Simulation summary

| Crystal | Space group | Case | Method | Remark | Result |
|---|---|---|---|---|---|
| orthorhombic TiNbNi | Fmmm, No. 69 | - | HSE12+SOC | - | theoretical energy band gap 0.00 eV |
| monoclinic HfVSi<sub>2</sub>O<sub>7</sub> | C2, No. 5 | P = 1.5 GPa | HISS | - | theoretical energy band gap 4.41 eV |
| orthorhombic Ta<sub>2</sub>O<sub>5</sub> | Cmmm, No. 65 | - | r²SCAN | - | frequency of the lowest Γ-point optical mode (negative values denote imaginary frequencies) -33.57 cm⁻¹ |
| cubic CaAlNi<sub>4</sub> | F-43m, No. 216 | same cell size and shape as CaMgNi<sub>4</sub> | PBEsol+DMFT | - | largest lasting magnetic moment of any d shell in the paramagnetic regime 0.137 μ_B; maximum short-time (τ = 0) d-shell moment 0.993 μ_B; m*/m<sub>band</sub> 1.691 |
| A15 V3Au | Pm-3n | - | HSEsol | - | near-Fermi-level density of states (DOS, window half-width ≈ 0.4 eV) 0.782 states/eV per atom |
| hexagonal LuIr | P6<sub>3</sub>/mmc, No. 194 | +1.2% [0001] uniaxial strain | r²SCAN | - | unit-cell parameter a 4.296 angstrom; c-axis lattice parameter 5.375 angstrom; crystal density 14.20 g/cm³; average distance from each atom to its closest neighbor 2.754 angstrom; shortest Ir–neighbor distance in the first coordination shell 2.687 angstrom; largest Ir–ligand distance in the first coordination shell 2.821 angstrom |
| LaY3C8 | Immm | - | MACE-MPA-0 (machine-learned potential) | - | mean atomic volume 14.9 Å³/atom |
| W2IrPt | Pmmm | - | PET-OMat-S (machine-learned potential) | - | E<sub>f</sub> -0.25 eV/atom |
| trigonal SnTiS<sub>2</sub>Se<sub>2</sub> | P3m1, No. 156 | - | TPSSh | - | theoretical energy band gap 0.64 eV |
| triclinic MgGaAlS<sub>2</sub>Te<sub>2</sub> | P1, No. 1 | - | SevenNet-0 (machine-learned potential) | - | Debye temperature from elastic constants 209.5 K |
| rhombohedral Mg<sub>3</sub>AlGaO<sub>6</sub> | R3m, No. 160 | - | MACE-MPA-0 (machine-learned potential) | - | E<sub>f</sub> -2.59 eV/atom |
| hexagonal TiAs | P6<sub>3</sub>/mmc, No. 194 | P = 5 GPa | r²SCAN | - | ΔV/V -3.598 % |
| monoclinic PbWO<sub>5</sub> | Cm, No. 8 | - | HSE | doubtful: it includes the strain energy of another functional's geometry | E<sub>f</sub> -1.43 eV/atom |
| orthorhombic MoAl<sub>2</sub>Cu | Pmmm, No. 47 | - | HSE | - | theoretical energy band gap 0.00 eV |
| orthorhombic Re<sub>5</sub>Ga | Cmmm, No. 65 | -1.5% (100) biaxial strain | GGA-PBEsol | without LO-TO splitting | top zone-centre optical mode 224 cm⁻¹ |
| Ni2GaAl | P63/mmc | - | DFT-LDA | doubtful: it includes the strain energy of another functional's geometry | energy relative to the Fm-3m phase 42.66 meV per atom |
| orthorhombic W<sub>2</sub>Nb | Cmcm, No. 63 | +1.2% (100) biaxial strain | r²SCAN | - | largest Nb–ligand distance in the first coordination shell 2.835 angstrom; relative change in the (100) interplanar spacing -0.851 % |
| tetragonal Co<sub>2</sub>PtNi | I4/mmm, No. 139 | -3% (100) biaxial strain | EAM (force field) | - | frequency of the lowest Γ-point optical mode (negative values denote imaginary frequencies) 157.0 cm⁻¹ |
| trigonal Ge<sub>3</sub>S<sub>2</sub>Te | P-3m1, No. 164 | - | HSE | - | theoretical minimum direct band gap 0.437 eV |
| tetragonal Ti<sub>5</sub>Ru<sub>3</sub> | P4/mmm, No. 123 | - | r²SCAN | without LO-TO splitting | top zone-centre optical mode 345 cm⁻¹ |
| tetragonal ordered In<sub>0.2</sub>Al<sub>0.8</sub>P<sub>0.2</sub>Sb<sub>0.8</sub> | I-4, No. 82 | - | GGA-PBEsol | - | E<sub>f</sub> -0.18 eV/atom |
| NaAuC2 | P4/mmm | - | PBEsol+D3(BJ) | - | mean atomic volume 17.0 Å³/atom |
| Ti3AlC | Pm-3m | - | SCAN+rVV10 | - | E<sub>f</sub> -0.68 eV/atom |
| hexagonal ordered Ba<sub>0.5</sub>Ca<sub>0.5</sub>As | P-6m2, No. 187 | -1% [1-100] uniaxial strain | HSE | - | theoretical minimum direct band gap 1.073 eV; energy relative to the unstrained structure 0.598 meV per atom; uniaxial stress (+ tensile, − compressive) -0.604 GPa |